{"formula": "B4CaH20N2", "sg": "Aea2, No. 41", "xc": "r2SCAN+rVV10", "formation energy from the elements [eV per atom]": -0.36}
{"formula": "Cd3Cl10In4", "sg": "I4/mmm, No. 139", "xc": "r2SCAN+rVV10", "formation energy from the elements [eV per atom]": -1.18}
{"formula": "Ba4Y2Cu5O14", "sg": "Cm", "xc": "r2SCAN", "formation energy from the elements [eV per atom]": -2.05}
{"formula": "Mg14NiCoO16", "sg": "P4/mmm", "xc": "r2SCAN+U", "formation energy from the elements [eV per atom]": -2.82}
{"formula": "MgTe2Tl2", "sg": "Ibam, No. 72", "xc": "r2SCAN+rVV10", "formation energy from the elements [eV per atom]": -0.57}
{"formula": "Ca2CrN4Zn", "sg": "Pmn2_1, No. 31", "xc": "r2SCAN", "formation energy from the elements [eV per atom]": -0.83}
{"formula": "La4Bi2PS", "sg": "Imma", "xc": "r2SCAN+rVV10", "formation energy from the elements [eV per atom]": -1.69}
{"formula": "CaH6IrK", "sg": "F-43m, No. 216", "xc": "r2SCAN", "formation energy from the elements [eV per atom]": -0.60}
{"formula": "CIn2PZr4", "sg": "P-3m1, No. 164", "xc": "r2SCAN", "formation energy from the elements [eV per atom]": -0.88}
{"formula": "AlHf2Zn", "sg": "Amm2, No. 38", "xc": "r2SCAN", "formation energy from the elements [eV per atom]": -0.34}
{"formula": "As2FrO8Ta", "sg": "C2/m, No. 12", "xc": "r2SCAN", "formation energy from the elements [eV per atom]": -2.00}
{"formula": "Al5Mg5Sr2", "sg": "Pmmm, No. 47", "xc": "r2SCAN", "formation energy from the elements [eV per atom]": -0.12}
{"formula": "AsSe3Ti3", "sg": "P6_3/m, No. 176", "xc": "r2SCAN", "formation energy from the elements [eV per atom]": -1.28}
{"formula": "Pd8Se", "sg": "P-62m, No. 189", "xc": "r2SCAN", "formation energy from the elements [eV per atom]": 0.03}
{"formula": "Cl8CoFe2Tl", "sg": "P-1, No. 2", "xc": "r2SCAN+U+rVV10", "formation energy from the elements [eV per atom]": -1.04}
{"formula": "CoIr2Rh", "sg": "Cm, No. 8", "xc": "r2SCAN", "formation energy from the elements [eV per atom]": 0.01}
{"formula": "BrCl2CrTl", "sg": "P4/mmm, No. 123", "xc": "r2SCAN+U+rVV10", "formation energy from the elements [eV per atom]": -1.17}
{"formula": "Sc2RhPdAl4", "sg": "Amm2", "xc": "r2SCAN", "formation energy from the elements [eV per atom]": -0.84}
{"formula": "Pu3Br3Cl5", "sg": "P-62m", "xc": "r2SCAN+rVV10", "formation energy from the elements [eV per atom]": -2.21}
{"formula": "FeRh3Zn2", "sg": "P4/mmm", "xc": "r2SCAN", "formation energy from the elements [eV per atom]": -0.41}
{"formula": "RbTaTe3", "sg": "P6_3/mmc, No. 194", "xc": "r2SCAN+rVV10", "formation energy from the elements [eV per atom]": -0.68}
{"formula": "Br5Cl2Cu2Rb3", "sg": "I4/mmm, No. 139", "xc": "r2SCAN+rVV10", "formation energy from the elements [eV per atom]": -1.31}
{"formula": "MnNi5Se8", "sg": "F-43m, No. 216", "xc": "r2SCAN", "formation energy from the elements [eV per atom]": -0.41}
{"formula": "Ac2BaK3O6", "sg": "C2/m, No. 12", "xc": "r2SCAN", "formation energy from the elements [eV per atom]": -2.46}
{"formula": "Cs2MnSe4Ti", "sg": "Fddd, No. 70", "xc": "r2SCAN+rVV10", "formation energy from the elements [eV per atom]": -1.38}
{"formula": "AgGa3Y", "sg": "I-4m2, No. 119", "xc": "r2SCAN", "formation energy from the elements [eV per atom]": -0.48}
{"formula": "C12H24Cl4CuN6O8S2", "sg": "P-1", "xc": "r2SCAN+rVV10", "formation energy from the elements [eV per atom]": -0.49}
{"formula": "Pd2Sc3Zn4", "sg": "C2/m, No. 12", "xc": "r2SCAN", "formation energy from the elements [eV per atom]": -0.54}
{"formula": "Ba2PdZn4Ge3", "sg": "P-4m2", "xc": "r2SCAN", "formation energy from the elements [eV per atom]": -0.48}
{"formula": "ClIrTe2", "sg": "R3m, No. 160", "xc": "r2SCAN+rVV10", "formation energy from the elements [eV per atom]": -0.41}
{"formula": "Cs2CuF5", "sg": "P4/mmm, No. 123", "xc": "r2SCAN", "formation energy from the elements [eV per atom]": -2.44}
{"formula": "Ge3La2Ni4Pd", "sg": "P-4m2, No. 115", "xc": "r2SCAN", "formation energy from the elements [eV per atom]": -0.63}